Computed values

monoclinic Al5BN3As3 (Cm) (under an applied pressure of 3 GPa) was studied in DFT-LDA, where its volume equals 13.8 Å³ per atom.

orthorhombic ordered SnS0.5Se0.5 (Imma) was studied in PET-OMat-S (machine-learned potential), where its volume equals 26.4 Å³ per atom.

Within DFT-LDA, Ga2SbCl (P-6m2) (at 0.5 GPa) is found to have a volume of 25.2 Å³ per atom.

trigonal Cu5Au3Sb8 (P-3m1) was studied in MACE-MPA-0 (machine-learned potential), where its volume equals 21.7 Å³ per atom.